monoclinic KNaTiO3 (potassium sodium titanium oxide) (C2/c, #15), [010] axis strained uniaxially by +1.5% | PBE | calculated Eg (direct) 3.733 eV
AlB2-type niobium diboride (P6/mmm, #191) | r2SCAN (remark: without LO-TO splitting) | maximum zone-center phonon frequency (no LO-TO splitting) 805 cm^-1